Simulation summary

compound & symmetry & system & theory & remark & result \\
\hline
Al1 Pd3 & Cmmm, orthorhombic & at the lattice parameters of Ni$_3$Al & r²SCAN & doubtful & mean Fermi velocity 5.428 10⁵ m/s \\
Cu1 Ta1 & Pm$\bar{3}$m, cubic & - & GGA-PBEsol & doubtful & mean Fermi velocity 3.535 10⁵ m/s \\
Sn1 Ti3 & Pm$\bar{3}$m, cubic & under +1.12% shear between [110] and [001] & GGA-PBEsol & doubtful & mean Fermi velocity 1.913 10⁵ m/s \\
ThS & Fm-3m & - & r²SCAN & doubtful & mean Fermi velocity 5.333 10⁵ m/s \\
LaHg2Tl & Fm-3m & - & r²SCAN & - & mean Fermi velocity 6.057 10⁵ m/s; shear modulus (Hill average) 11.01 GPa; Young's modulus (Hill average) 30.99 GPa; elastic constant C11 61.10 GPa; elastic constant C12 52.39 GPa; elastic constant C44 20.11 GPa \\
Sn & Pm$\bar{3}$m, cubic & - & rev-vdW-DF2 & doubtful & mean Fermi velocity 12.96 10⁵ m/s; elastic constant C11 103.3 GPa; elastic constant C12 10.94 GPa \\
Lu2ZnSi & P4/mmm & - & TM & - & mean Fermi velocity 4.814 10⁵ m/s \\
C1 Ti1 & P$\bar{6}$m2, hexagonal & at the lattice parameters of MoC & GGA-PBEsol & doubtful & mean Fermi velocity 2.961 10⁵ m/s \\
Mg1 Nb1 Pt2 & P4/mmm, tetragonal & - & HSE & doubtful & mean Fermi velocity 9.356 10⁵ m/s \\
CsCl-type IrAl & - & uniaxially strained by +1.5% along [001], zero transverse strain & OFR2 & doubtful & mean Fermi velocity 4.052 10⁵ m/s \\
In1 Mg1 & C2/m, monoclinic & - & GGA-PBEsol & doubtful & mean Fermi velocity 11.16 10⁵ m/s \\
Mo1 W1 & Fd$\bar{3}$m, cubic & - & r²SCAN & doubtful & mean Fermi velocity 4.961 10⁵ m/s \\